Calculated properties

monoclinic HfO<sub>2</sub> (P2<sub>1</sub>/c, no. 14), titanium replacing hafnium complexed with the nitrogen interstitial / DFT-HSE06 (remark: a lower state of Ti_Hf–N_i(-4) may be missing; Ti_Hf–N_i can rearrange into a lower defect; N_i(-3) can rearrange into a lower defect; the host may rearrange around N_i(-3); N_i can rearrange into a lower defect) / binding energy (positive if they attract) (Ti_Hf(-1) + N_i(-3) → Ti_Hf–N_i(-4)): -0.24 eV
cubic Y2O3 (Ia-3), N on O's site next to Si on Y's site / DFT-HSE06 / binding energy (positive if they attract) (Fermi level at mid-gap): 0.94 eV / binding energy (positive if they attract) (between neutral defects): 3.46 eV
ordered Hf<sub>0.5</sub>Zr<sub>0.5</sub>O<sub>2</sub> (Pc, no. 7), oxygen monovacancy complexed with a zirconium monovacancy, ordered mixed crystal / DFT-HSE06 (remark: v_Zr can rearrange into a lower defect) / binding energy (positive if they attract) (Fermi level at mid-gap): 3.00 eV
baddeleyite (ZrO<sub>2</sub>), calcium replacing zirconium complexed with lanthanum replacing zirconium / DFT-HSE06 / binding energy (positive if they attract) (Ca_Zr(-2) + La_Zr(-1) → Ca_Zr–La_Zr(-3)): -0.23 eV
β-Ga<sub>2</sub>O<sub>3</sub> (C2/m, no. 12), carbon replacing oxygen complexed with germanium replacing gallium / DFT-r2SCAN (remark: C_O–Ge_Ga(+5) may not be converged; the host may rearrange around C_O–Ge_Ga(+5)) / binding energy (positive if they attract) (C_O(+4) + Ge_Ga(+1) → C_O–Ge_Ga(+5)): -1.60 eV
diamond cubic Si (Fd-3m), N on Si's site next to N on Si's site / DFT-HSE06 / binding energy (positive if they attract) (Fermi level at the valence band's top): 1.74 eV / binding energy (positive if they attract) (Fermi level at mid-gap): 2.67 eV / binding energy (positive if they attract) (Fermi level at the conduction band's bottom): 2.23 eV / binding energy (positive if they attract) (between neutral defects): 2.67 eV
alpha-quartz SiO2 (P3221), Ga on Si's site next to Sn on Si's site / DFT-HSE06 (remark: some electrons of Ga_Si–Sn_Si(-2) may be the host's own) / binding energy (positive if they attract) (Fermi level at the conduction band's bottom): -1.02 eV
alpha-Al<sub>2</sub>O<sub>3</sub> (R-3c, no. 167), carbon replacing aluminum complexed with lanthanum replacing aluminum / DFT-HSE06 (remark: C_Al–La_Al(+3) may not be converged; the host may rearrange around C_Al–La_Al(+3)) / binding energy (positive if they attract) (Fermi level at the valence band's top): -0.03 eV
beta-Si<sub>3</sub>N<sub>4</sub>, germanium replacing silicon complexed with antisite silicon on the nitrogen sublattice / PBE0 (remark: Ge_Si–Si_N can rearrange into a lower defect) / binding energy (positive if they attract) (Ge_Si(0) + Si_N(+2) → Ge_Si–Si_N(+2)): 1.93 eV / binding energy (positive if they attract) (Ge_Si(0) + Si_N(-1) → Ge_Si–Si_N(-1)): 2.41 eV
A-type La<sub>2</sub>O<sub>3</sub>, germanium replacing lanthanum complexed with yttrium replacing lanthanum / PBE0 (remark: the host may rearrange around Ge_La–Y_La(-3)) / binding energy (positive if they attract) (Ge_La(-3) + Y_La(0) → Ge_La–Y_La(-3)): 0.15 eV
4H-SiC (P63mc), Mg on Si's site next to a vacancy of Si / DFT-HSE06 (remark: Mg_Si–v_Si can rearrange into a lower defect; v_Si can rearrange into a lower defect) / binding energy (positive if they attract) (Mg_Si(+1) + v_Si(0) → Mg_Si–v_Si(+1)): 1.21 eV
cubic In<sub>2</sub>O<sub>3</sub>, carbon replacing oxygen complexed with zinc replacing indium / DFT-HSE06 (remark: C_O–Zn_In(+5) may not be converged; C_O(+6) may not be converged; the host may rearrange around Zn_In(+1)) / binding energy (positive if they attract) (Fermi level at the host's own trapped hole's level): 2.60 eV
cubic InP (F-43m, no. 216), magnesium replacing indium complexed with selenium replacing phosphorus / DFT-HSE06 / binding energy (positive if they attract) (Mg_In(-1) + Se_P(+1) → Mg_In–Se_P(0)): 0.54 eV
C (Fd-3m, no. 227), substitutional tin complexed with substitutional tin / DFT-r2SCAN (remark: Sn_C–Sn_C(0) may not be converged) / binding energy (positive if they attract) (Sn_C(0) + Sn_C(0) → Sn_C–Sn_C(0)): -4.56 eV